First-principles data

Within r2SCAN, diopside (CaMgSi2O6) in C2/c is found to have an electron mass (at 33° from c) of 0.43 m_e, an electron mass (along b) of 0.47 m_e and an electron mass (at 33° from the normal to the bc plane) of 0.50 m_e.

lithium lead indium oxide (LiPbInO4) in Imma was studied in r2SCAN, where its electron mass (along b) equals 0.34 m_e, its electron mass (along c) equals 0.35 m_e and its electron mass (along a) equals 0.37 m_e.

Within r2SCAN+rVV10, C11H12N2O2 in P21 is found to have an electron mass (at 2° from a) of 2.2 m_e, an electron mass (along b) of 6.9 m_e and an electron mass (at 2° from the normal to the ab plane) of 15 m_e.

Within r2SCAN+rVV10, Pb4O2(SO4)(OH)2 in P-1 is found to have an electron mass (at 15° from the normal to the ac plane) of 0.61 m_e, an electron mass (at 10° from c) of 0.88 m_e and an electron mass (at 15° from a) of 1.7 m_e.

Within r2SCAN+rVV10, Cs4PoO4 in P-1 is found to have an electron mass (at 16° from the normal to the ab plane) of 2.7 m_e, an electron mass (at 12° from a) of 3.2 m_e and an electron mass (at 5° from the normal to the ac plane) of 13 m_e.

Within r2SCAN+U, Fe3(BO3)F3 in P6_3/m is found to have an electron mass (in the ab plane) of 0.61 m_e and an electron mass (along c) of 0.43 m_e.

Within r2SCAN+rVV10, C11H11Cl2N3O3 in P-1 is found to have an electron mass (at 8° from a) of 2.9 m_e and an electron mass (at 5° from b) of 15 m_e.

Within r2SCAN, strontium copper sulfide (Sr2Cu2S3) in C2/m is found to have an electron mass (at 3° from the normal to the ab plane) of 0.30 m_e, an electron mass (along b) of 0.48 m_e and an electron mass (at 3° from a) of 0.96 m_e.

Within r2SCAN+U+rVV10, barium cobalt chloride (BaCoCl4) in I4_1/amd is found to have an electron mass (in the ab plane) of 21 m_e.

Within r2SCAN+rVV10, ZrTe2Br5 in C2/m is found to have an electron mass (at 6° from the normal to the ab plane) of 0.95 m_e, an electron mass (along b) of 1.0 m_e and an electron mass (at 6° from a) of 2.4 m_e.

CdNpTiO6 in P-31c was studied in r2SCAN, where its electron mass (in the ab plane) equals 3.1 m_e and its electron mass (along c) equals 3.4 m_e.

Within r2SCAN, NaGe (sodium germanide) in C2/c is found to have an electron mass (at 10° from a) of 0.17 m_e, an electron mass (at 10° from the normal to the ab plane) of 0.40 m_e and an electron mass (along b) of 0.41 m_e.

Cs3Ca(AsO4)2 in C2/m was studied in r2SCAN, where its electron mass (at 5° from [101]) equals 1.5 m_e, its electron mass (along b) equals 16 m_e and its electron mass (at 11° from [10−1]) equals 18 m_e.

lithium calcium cerium telluride (Li2CaCeTe4) in P2/m was studied in r2SCAN+rVV10, where its electron mass (along b) equals 15 m_e.

silver gallium iodide (AgGaI4) in I-4 was studied in r2SCAN+rVV10, where its electron mass (in the ab plane) equals 0.94 m_e and its electron mass (along c) equals 2.9 m_e.

Within r2SCAN, Ra2Mn2OSe2F2 in I4/mmm is found to have an electron mass (in the ab plane) of 0.63 m_e and an electron mass (along c) of 2.1 m_e.